| Formula | System | Functional | Remark | Segregation energy from the film's middle (negative if favorable) [eV per Sr] |
|---|---|---|---|---|
| a free-standing (101) film of 6 cation layers cut from tetragonal (P42/nmc) ZrO2 | indexed on a 3.6 × 3.6 × 5.2 Å cell, with 2 H2O taken up on each face, doped with 1 Sr for Zr and 1 O vacancy per 45 Å² cell, dopants in the outermost cation layer | r2SCAN on r2SCAN+rVV10 geometries | the same calculation in r2SCAN+rVV10 missed its lab check; includes a rearrangement of a face with the dopants in the middle | -1.858 |